{"formula": "chalcopyrite NaPN2", "sg": "I-42d", "case": "+3% biaxial strain in the (001) plane", "xc": "PBEsol", "energy difference ΔE with respect to the unstrained lattice [meV per atom]": 12.27, "average of the two in-plane principal stresses (tension taken as positive) [GPa]": 6.031}
{"formula": "Al2GaP2As", "sg": "I-4m2", "xc": "PET-MAD-S 1.6 (machine-learned potential)", "elastic stiffness c44 [GPa]": 59.16, "isotropic Poisson ratio (VRH)": 0.246, "Vickers hardness (empirical model) [GPa]": 6.867, "speed of sound (longitudinal, polycrystalline) [km/s]": 6.297, "transverse sound velocity vt of the polycrystalline aggregate [km/s]": 3.656, "Debye temperature from elastic constants [K]": 436.5}
{"formula": "Fe2ZrSi2", "sg": "I4/mmm", "xc": "PBEsol", "V/N [Å³/atom]": 13.4}
{"formula": "β′-MgAg", "xc": "r2SCAN", "Debye temperature from elastic constants [K]": 287.1}